{"formula": "monoclinic Mo2ZnO7", "sg": "P21", "xc": "r2SCAN meta-GGA", "occupation n_3d per Zn atom": 9.9, "centre of gravity of the occupied Zn 3d states with respect to the top of the valence band [eV]": -3.90, "occupation n_4d per Mo atom": 3.4, "centre of gravity of the occupied Mo 4d states with respect to the top of the valence band [eV]": -3.85, "occupation n_2p per O atom": 4.8, "centre of gravity of the occupied O 2p states with respect to the top of the valence band [eV]": -2.25}
{"formula": "La2GaSe", "sg": "Cmcm", "xc": "r²SCAN+rVV10", "occupation n_5d per La atom": 2.1, "centre of gravity of the occupied La 5d states with respect to the Fermi energy [eV]": -2.20, "occupation n_4f per La atom": 0.1, "centre of gravity of the occupied La 4f states with respect to the Fermi energy [eV]": -1.89, "occupation n_4s per Ga atom": 1.1, "centre of gravity of the occupied Ga 4s states with respect to the Fermi energy [eV]": -5.66}
{"formula": "tetragonal IrNb2Ti", "sg": "P42/mmc", "xc": "r2SCAN meta-GGA", "occupation n_3d per Ti atom": 2.8, "centre of gravity of the occupied Ti 3d states with respect to the Fermi energy [eV]": -1.62, "occupation n_4d per Nb atom": 4.3, "centre of gravity of the occupied Nb 4d states with respect to the Fermi energy [eV]": -2.29, "occupation n_5d per Ir atom": 7.8, "centre of gravity of the occupied Ir 5d states with respect to the Fermi energy [eV]": -3.38}
{"formula": "CsRb2Ca2Br7", "sg": "I4/mmm", "xc": "r²SCAN+rVV10", "occupation n_5p per Cs atom": 6.0, "centre of gravity of the occupied Cs 5p states with respect to the top of the valence band [eV]": -6.66, "occupation n_4p per Rb atom": 6.0, "centre of gravity of the occupied Rb 4p states with respect to the top of the valence band [eV]": -9.26, "occupation n_4p per Br atom": 5.8, "centre of gravity of the occupied Br 4p states with respect to the top of the valence band [eV]": -1.06}
{"formula": "orthorhombic SnIn3Ti12", "sg": "Pmmm", "xc": "r2SCAN meta-GGA", "occupation n_3d per Ti atom": 2.9, "centre of gravity of the occupied Ti 3d states with respect to the Fermi energy [eV]": -1.22, "occupation n_5s per In atom": 1.2, "centre of gravity of the occupied In 5s states with respect to the Fermi energy [eV]": -6.28, "occupation n_5p per In atom": 2.9, "centre of gravity of the occupied In 5p states with respect to the Fermi energy [eV]": -2.26}
{"formula": "triclinic C14H36Cd2Cl8N6", "sg": "P-1", "xc": "r²SCAN+rVV10", "occupation n_2p per C atom": 2.9, "centre of gravity of the occupied C 2p states with respect to the top of the valence band [eV]": -5.59, "occupation n_3p per Cl atom": 5.7, "centre of gravity of the occupied Cl 3p states with respect to the top of the valence band [eV]": -1.83}
{"formula": "LuZrF7", "sg": "P21", "xc": "r2SCAN meta-GGA", "occupation n_5d per Lu atom": 0.9, "centre of gravity of the occupied Lu 5d states with respect to the top of the valence band [eV]": -2.87, "occupation n_4f per Lu atom": 14, "centre of gravity of the occupied Lu 4f states with respect to the top of the valence band [eV]": -0.28, "occupation n_4d per Zr atom": 1.5, "centre of gravity of the occupied Zr 4d states with respect to the top of the valence band [eV]": -3.26}
{"formula": "Ti2FeNiIr2Ga2", "sg": "P-4m2", "xc": "r2SCAN meta-GGA", "occupation n_5d per Ir atom": 8.0, "centre of gravity of the occupied Ir 5d states with respect to the Fermi energy [eV]": -3.56, "occupation n_4s per Ga atom": 1.2, "centre of gravity of the occupied Ga 4s states with respect to the Fermi energy [eV]": -7.97, "occupation n_4p per Ga atom": 2.6, "centre of gravity of the occupied Ga 4p states with respect to the Fermi energy [eV]": -4.13}
{"formula": "orthorhombic Mn5GeSi2", "sg": "Amm2", "xc": "r2SCAN meta-GGA", "occupation n_3d per Mn atom": 5.8, "centre of gravity of the occupied Mn 3d states with respect to the Fermi energy [eV]": -2.51, "occupation n_4s per Ge atom": 1.4, "centre of gravity of the occupied Ge 4s states with respect to the Fermi energy [eV]": -9.89, "occupation n_4p per Ge atom": 3.2, "centre of gravity of the occupied Ge 4p states with respect to the Fermi energy [eV]": -4.29}
{"formula": "orthorhombic Mn6O5F7", "sg": "Amm2", "xc": "r²SCAN+U", "occupation n_3d per Mn atom": 4.9, "centre of gravity of the occupied Mn 3d states with respect to the Fermi energy [eV]": -4.13, "occupation n_2p per O atom": 5.1, "centre of gravity of the occupied O 2p states with respect to the Fermi energy [eV]": -3.82, "occupation n_2p per F atom": 5.7, "centre of gravity of the occupied F 2p states with respect to the Fermi energy [eV]": -5.80}
{"formula": "monoclinic Au2Rb6I3Cl", "sg": "C2/m", "xc": "r²SCAN+rVV10", "occupation n_4p per Rb atom": 6.0, "centre of gravity of the occupied Rb 4p states with respect to the top of the valence band [eV]": -9.74, "occupation n_5d per Au atom": 10, "centre of gravity of the occupied Au 5d states with respect to the top of the valence band [eV]": -1.03, "occupation n_5p per I atom": 5.7, "centre of gravity of the occupied I 5p states with respect to the top of the valence band [eV]": -0.82}
{"formula": "orthorhombic EuBaLiO3", "sg": "Cmcm", "xc": "r2SCAN meta-GGA", "occupation n_2p per O atom": 5.1, "centre of gravity of the occupied O 2p states with respect to the top of the valence band [eV]": -2.25}